Calculations on the gas-phase reaction Ir(acac)(CO)2 → Ir(acac)(CO) + CO (acac: acetylacetonate) with ωB97M-V//PBE0-D3(BJ) in PySCF (remark: not checked against measurements) yield a molar reaction enthalpy at 298 K of 267.6 kJ/mol.

With PBE0-D3(BJ)//ωB97X-D3(BJ), we obtain for the gas-phase ligand exchange Nb(CH3O)5 + SiH2Cl2 → Nb(CH3O)4Cl + SiH2ClOCH3 (remark: not checked against measurements) a ΔH of reaction at 298 K of -50.3 kJ/mol.

Calculations on gaseous IrO2 (at 10 Pa with 100 Pa N$_{2}$ as the bath gas) with unimolecular rate theory on CCSD(T)//PBE0-D3(BJ) (remark: the same calculation in ωB97M-V missed its lab check on main-group rates; a large T1 diagnostic; the program warned about an electronic state) yield a log10(total rate constant/s⁻¹) for single-step unimolecular thermal decomposition at 100 °C of -58.0, a log10(total rate constant/s⁻¹) for single-step unimolecular thermal decomposition at 200 °C of -43.8, a log10(total rate constant/s⁻¹) for single-step unimolecular thermal decomposition at 300 °C of -34.5 and a log10(total rate constant/s⁻¹) for single-step unimolecular thermal decomposition at 400 °C of -28.0.

With ωB97X-D3(BJ), we obtain for gaseous NiI2⁻ (doublet, anion of: nickel diiodide) a zero-point energy of 0.036 eV.

Calculations on an isolated Ir adatom at an Mg-alloyed B-type step edge on Ir(111) (Mg in alternate edge sites) with r2SCAN+rVV10 (remark: the adatom is metastable, as it's lower once it enters or rearranges the surface; the added element's arrangement is assumed) yield an adatom energy at the step bottom relative to the terrace of -1.008 eV.

With r2SCAN-D4//ωB97X-D3(BJ), we obtain for the gas-phase DEA channel SiCl$_{3}$(NSi$_{2}$H$_{6}$) + e⁻ → SiCl$_{3}$ + NSi$_{2}$H$_{6}$⁻ (remark: not checked against measurements) an E$_{th}$ (thermochemical, 0 K) of 1.70 eV.

Calculations on the reaction [C4H10O3P]* + Mo(PhEt)2 → [C4H10O3P]Mo(PhEt)* + PhEt (Mo(PhEt)2 = bis(ethylbenzene)molybdenum) at a full inhibitor layer of butylphosphonic acid (bound by BuPO3H2 → PC4H10O3* + ½ H2; 5.6 per nm²), less one molecule per cell, on bare TiN(100) (1.78 nm² cell, gas at 10 Pa) with transition-state theory on rev-vdW-DF2//r2SCAN+rVV10 (remark: not checked against measurements; from a constrained structure, not a true saddle; its electronic state is in doubt; with estimated vibrations) yield a log10(k/s⁻¹) from the adsorbed state at 250 °C of -41.8.

With transition-state theory on HSE06-D3(BJ)//r2SCAN+rVV10, we obtain for the reaction C3H9OSi* + H2 → C3H10OSi + H* at a full inhibitor layer of (dimethylamino)trimethylsilane (bound by SiMe3(NMe2) + H* → SiC3H9* + C2H7N; 2.5 per nm²) on amorphous HfO2 with 6.7 OH per nm² (1.19 nm² cell, gas at 10 Pa) (remark: r2SCAN+rVV10 missed its lab check on layers' densities and losses; one patch of a glass that a learned potential made) a log10 of the site-normalised net rate (s⁻¹) at 150 °C, parallel reactions not considered of -16.9, a log10 of the site-normalised net rate (s⁻¹) at 250 °C, parallel reactions not considered of -13.2, a log10 of the site-normalised net rate (s⁻¹) at 350 °C, parallel reactions not considered of -10.8 and a log10 of the site-normalised net rate (s⁻¹) at 450 °C, parallel reactions not considered of -9.0.

Calculations on methoxo(methyl)bis(methylcyclopentadienyl)hafnium adsorbed on a full inhibitor layer of 3-hexyne (bound by hexyne → C6H9* + ½ H2; 3.2 per nm²) on clean ruthenium (0001) surface (1.57 nm² surface unit cell) with transition-state theory on r2SCAN+rVV10 (remark: not checked against measurements; with estimated vibrations) yield an Arrhenius activation energy for molecular desorption (250 °C) of 0.62 eV, a base-10 logarithm of the Arrhenius A factor for non-dissociative desorption in s⁻¹ at 250 °C of 18.8, a log10 of the first-order rate constant for molecular desorption in s⁻¹ at 150 °C of 11.3 and a log10 of the first-order rate constant for molecular desorption in s⁻¹ at 250 °C of 12.8.

Calculations on the reaction Hf(OtBu)4 → C16H35HfO4* + H* (by C-H scission; Hf(OtBu)4 = tetrakis(tert-butoxo)hafnium) on clean platinum (111) surface (1.67 nm² supercell, gas pressure 10 Pa) with transition-state theory on optB88-vdW//r2SCAN+rVV10 (remark: r2SCAN+rVV10 missed its lab check on sticking probabilities; its electronic state is in doubt) yield an Arrhenius activation energy at 250 °C, relative to the adsorbed state of 0.74 eV, a log10(k/s⁻¹) from the adsorbed state at 250 °C of 5.8, a log10(k$_{rev}$/s⁻¹) at 250 °C of 5.9 and a log10 of the reactive uptake coefficient at 250 °C of 0.0.

With r2SCAN+rVV10, we obtain for a single W adatom on the Ag(111) surface (remark: this method missed its lab check on barriers) an E$_{d}$ (hopping, easiest direction) of 0.037 eV.

Calculations on platinum atom replacing tungsten in a free-standing 2H-WSe$_{2}$ monolayer with r2SCAN+rVV10 yield a preferred charge state when the Fermi level lies at the middle of the band gap of 0.00 e.

Calculations on the gas-phase dissociative ionization e⁻ + SbF2 → SbF⁺ + F + 2 e⁻ with ωB97M-V//ωB97X-D3(BJ) (remark: not checked against measurements) yield an E$_{th}$ (thermochemical, 0 K) of 13.07 eV.

With r2SCAN+rVV10, we obtain for the reaction Si-O + HF → Si-F + H-O of one molecule with one Si-O bond in a-SiOₓ (x = 1.5, Si$_{44}$O$_{66}$ model) (at one 1.65 Å bond picked for a low transition state, with the attacked Si bonded to 3 O and 1 Si, and the leaving O to 2 Si at an angle of 136° to the bond, in the product) (remark: the glass is a bond-switching model) a distance of the departing oxygen atom from the attacked silicon atom of 3.49 angstrom, a distance of the molecule's fluorine atom from the attacked silicon atom of 1.62 angstrom, an interatomic distance between the reacting molecule's F and the migrating H of 1.79 angstrom and a distance between the leaving-group oxygen and the transferring hydrogen of 0.96 angstrom.

Calculations on the reaction Si-N + H2S → Si-SH + H-N of one molecule with one Si-N bond in amorphous phase of Si$_{3}$N$_{4}$ (one representative site, d(Si–N) = 1.65 Å, ∠Si–N–Si = 129°, attacked Si bound to 4 N, leaving N to 2 Si) with r2SCAN on r2SCAN+rVV10 geometries (remark: barely checked against measurements; a learned potential made the glass; other bonds change too; probably about 0.2 eV too low, to judge by coupled cluster on molecules; the highest of 2 saddles; the attacked bond doesn't fully break; the search may have missed a lower form) yield a reaction barrier measured from the free molecule and the empty glass of 5.14 eV and an E$_{TS}$ − E(lowest state of the molecule beside the bond) of 0.70 eV.

With rev-vdW-DF2//r2SCAN+rVV10, we obtain for the reaction MoF6 → MoF6* (between the inhibitors) at a full inhibitor layer of acetylacetone (enol) (bound by Hacac → C5H7O2* + ½ H2; 2.7 per nm²) on clean tungsten (110) surface (1.48 nm² surface unit cell) (remark: not checked against measurements; the inhibitors move aside, over an unknown barrier; the top may be a constrained point on the way into the layer) a transition-state energy relative to the separated reactants of -0.26 eV.

Calculations on the gas-phase dissociation InO⁻ → In⁻ + O with ωB97M-V//ωB97X-D3(BJ) (remark: not checked against measurements; an atom's spin-orbit lowering may be too small) yield an energy of dissociation at 0 K of 5.22 eV.

With r2SCAN+rVV10, we obtain for one CH4 molecule in hydrogenated amorphous silicon, with 10% H (modelled as H12Si108) (at one cell's bottleneck, in a ring of 11 Si atoms, centred 0.84 Å from the nearest atom of the undisturbed glass, closest contact H to H 1.86 Å, at the transition state) (remark: a learned potential made the glass) a rigid-host harmonic frequency ω of guest mode 13 (in descending order of frequency) of 260 cm^-1 and a rigid-host harmonic frequency ω of guest mode 14 (in descending order of frequency) of 190 cm^-1.

With ωB97X-D3(BJ), we obtain for gaseous Ni(NMe2)2⁻ (doublet, anion of: bis(dimethylamido)nickel) a Hirshfeld charge of the nickel atom of -0.03 e, a Hirshfeld charge per dimethylamido ligand of -0.48 e, a spin population (Hirshfeld) of the nickel atom of 0.88 and an integrated Hirshfeld spin density on each dimethylamido ligand of 0.06.

Calculations on an adlayer of NH2 on Si-terminated TiSi(210) (axes b < c < a) (0.97 nm² cell) with optB88-vdW//rev-vdW-DF2 (remark: not checked against measurements) yield an average formation energy per adsorbed species at 1.0 per square nanometre, relative to NH$_{3}$ and H$_{2}$ in the gas phase of -0.75 eV, an average formation energy per adsorbed species at 4.1 per square nanometre, relative to NH$_{3}$ and H$_{2}$ in the gas phase of -0.66 eV, an average formation energy per adsorbed species at 6.2 per square nanometre, relative to NH$_{3}$ and H$_{2}$ in the gas phase of -0.55 eV, an average formation energy per adsorbed species at 8.2 per square nanometre, relative to NH$_{3}$ and H$_{2}$ in the gas phase of -0.52 eV, an average formation energy per adsorbed species at 12.3 per square nanometre, relative to NH$_{3}$ and H$_{2}$ in the gas phase of -0.28 eV and an average formation energy per adsorbed species at 13.3 per square nanometre, relative to NH$_{3}$ and H$_{2}$ in the gas phase of -0.22 eV.

Calculations on butylphosphonic acid adsorbed on clean copper (111) surface (1.48 nm² surface unit cell) with optB88-vdW//r2SCAN+rVV10 (remark: not checked against measurements) yield an adsorption energy for molecular (undissociated) adsorption, negative if favourable of -1.18 eV.

With HISS, we obtain for V_O in a-In-Ga-Zn-O (In:Ga:Zn = 3:1:2) (averaged over sites) (remark: a learned potential made the glass; not checked against measurements; leaves out sites that trap nothing, so probably too deep for the whole film; some of its traps are shallow in r2SCAN, and may ionise in a larger cell) a transition level ε(2+/0) measured down from the CBM of -0.05 eV, an E$_{C}$ − ε(+2/0) after any downhill hop in each charge state of -0.21 eV and a +2/0 charge transition level below the conduction-band edge, without any site change between charge states of 0.13 eV.

Calculations on SrTiO$_{3}$ perovskite (2 Y_Sr + 1 Sr vacancy per 8 f.u.) (most stable arrangement identified, unstressed, Pmm2 (No. 25)) with DD-PBE0 on r2SCAN+rVV10 geometries (remark: not checked against measurements) yield a calculated VBM–CBM gap of 3.51 eV.

Calculations on the Cl⁻ + SnI dissociation channel of isolated SnClI⁻ with ωB97M-V//ωB97X-D3(BJ) (remark: not checked against measurements) yield an energy of dissociation at 0 K of 2.01 eV.